DFT results

| Compound | Space group | Case | Method | Surface energy [J/m2] |
|---|---|---|---|---|
| Hf4In5Al(120) slab | P4/m | - | r2SCAN | 1.35 |
| ZrTi2Sb(001) slab | P4_2/mmc | - | r2SCAN | 1.48 |
| TlSc4S3 | P63/mmc | (10-11) surface | r2SCAN | 0.97 |
| LiHf2N3(110) slab | Cmcm | - | r2SCAN | 1.30 |
| Ta8Ru(21-31) slab | R-3 | - | r²SCAN+rVV10 | 3.23 |
| Au2HfIn | Fm-3m | (211) surface | PBEsol | 1.31 |
| AuGaO2(10-10) slab | P6_3/mmc | - | r2SCAN | 0.88 |
| Mn8Co(110) slab | I4/mmm | - | r2SCAN | 1.77 |
| Hf3O3N2(023) slab | Cmcm | - | r²SCAN+rVV10 | 1.47 |
| Ca2Cu7Al3 | P2/m | (100) surface | r2SCAN | 1.32 |
| Li5MgIn2(10-14) slab | R-3m | - | r2SCAN | 0.74 |
| BaNd2NiO5(015) slab | Immm | - | r²SCAN+U | 0.97 |
| La4SnBi2 | I-42d | (112) surface | PBEsol | 0.92 |
| AgCdGaTe3(111) slab | Cc | - | r²SCAN+rVV10 | 0.45 |
| PrNi2Sn2(001) slab | I4/mmm | non-spin-polarized | r²SCAN+rVV10 | 1.29 |
| Ho6BiO12(0001) slab | R-3 | - | r2SCAN | 0.93 |
| CaZn(CO3)2(10-14) slab | R-3 | - | r2SCAN | 0.49 |
| AgCd2GaS4 | Cm | (11-1) surface | r2SCAN | 0.34 |
| TiTa2O6(001) slab | P-1 | - | r2SCAN | 1.29 |
| Fe3Ir | P4/mmm | (311) surface | r2SCAN | 2.71 |
| Cs2NaSbCl6 double perovskite(311) slab | - | - | r²SCAN+rVV10 | 0.30 |
| YBeBi(010) slab | Cmcm | - | r²SCAN+rVV10 | 0.21 |
| Cd2Sn2As3P(40-1) slab | C2 | - | r2SCAN | 0.67 |
| CsCl-type SmRh(210) slab | - | - | r2SCAN | 1.33 |
| Ga2GeO5(011) slab | P-1 | - | r2SCAN | 1.11 |
| Sr3Ga2O6(100) slab | I4/mmm | - | r2SCAN | 0.98 |
| CaPd2O4 | I41/a | (110) surface | r2SCAN | 1.21 |
| MnCr2S4 | C2/m | (201) surface | r2SCAN | 0.68 |
| titanium monoxide(100) slab | Fm-3m | - | PBEsol | 0.83 |
| LaFeSi(001) slab | P4/nmm | - | r²SCAN+rVV10 | 0.62 |
| La4MnOS6(11-22) slab | P6_3mc | - | r2SCAN | 0.76 |
| ErGaO3(10-10) slab | P6_3cm | - | r2SCAN | 1.21 |